crystal	space group	system	method	remark	result
(1 1 0) L10 CuNi surface	-	10.5 Å thin film	PBE	doubtful	density of states within about 0.2 eV of the Fermi level 1.436 states/eV per atom
(0 0 1) lead fluoride surface	P212121, orthorhombic	16.1 Å thin film	PBEsol	-	mean distance to the nearest neighbour 2.285 Å; distance between the film's outermost nuclei 14.52 Å; shortest distance between two atoms 2.248 Å